hexagonal GaN, pair made of an iron substitutional on gallium and a calcium substitutional on gallium, charge -1, spin 5/2, about Cs symmetry, nucleus: Ga with 4 N at 1.95 to 1.96 Å, 3.16 Å from the atom with the most spin
functional: r²SCAN on HSE06 geometries
remark: the isotropic part lacks core polarization; in a test radical the isotropic part was over 25% off the all-electron value
isotropic hyperfine parameter a(⁶⁹Ga): 7.50 MHz
⁶⁹Ga anisotropic hyperfine parameter b (A∥ = a + 2b): 0.85 MHz

β-Ga2O3 in C2/m, Cl on O's site next to Li on Ga's site, charge 0, spin 1/2, on the Ga site with 4 O at a mean 1.84 Å and the O site with 3 Ga at a mean 1.91 Å, about C1 symmetry, nucleus: Ga with 4 O at 1.82 to 1.89 Å, 1.89 Å from the atom with the most spin
functional: PBEsol on HSE06 geometries
remark: the isotropic part lacks core polarization
isotropic hyperfine parameter a(⁶⁹Ga): -64.6 MHz
⁶⁹Ga anisotropic hyperfine parameter b (A∥ = a + 2b): 1.43 MHz

zinc-blende GaAs, pair made of the arsenic vacancy and a gallium antisite on the arsenic site, charge +2, spin 1/2, about Cs symmetry, nucleus: Ga with 1 Ga at 2.35 Å and 2 As at 2.43 to 2.44 Å, 2.35 Å from the atom with the most spin
functional: HSE
remark: probably depends on the cell's size; the isotropic part lacks core polarization
isotropic hyperfine parameter a(⁶⁹Ga): -75.3 MHz
⁶⁹Ga anisotropic hyperfine parameter b (A∥ = a + 2b): -1.32 MHz